DFT results

[DFT (r2SCAN)] CaHfGeO₅ [C2/c, No. 15], F dopant on an O site (site 1 of 3), substituted fraction x = 1/20: energy of substitution = 1.19 eV
[DFT (r2SCAN)] TaNbRh₆ intermetallic [P4/mmm, No. 123]: average DOS within approximately ±0.4 eV of the Fermi level = 0.573 states/eV per atom, energy of mixing ΔE_mix (reference states: TaRh₃ and NbRh₃, both in space group Pm3̄m) = 0.748 meV atom⁻¹